When dinickel silicide (P-62m) is calculated with r²SCAN, the spin polarization of the current (negative for minority spin) is 0.00 %, the smallest unscreened plasma frequency for any polarisation direction is 3.57 eV, the largest principal plasma frequency is 4.80 eV, the electron mean free path–resistivity product λρ_0 is 14.8 10⁻¹⁶ Ω m², the (ρλ)_min (best transport axis) is 9.5 10⁻¹⁶ Ω m² and the resistivity–mean free path product along the least favorable axis is 20.4 10⁻¹⁶ Ω m².